Computed values

crystal & space group & functional & ΔE_f [eV per atom] \\
\hline
Ge2SSe & R-3m & rev-vdW-DF2 & -0.29 \\
Sr2FeAlO5 (strontium iron aluminum oxide) & Ima2, No. 46 & PBE+U & -2.90 \\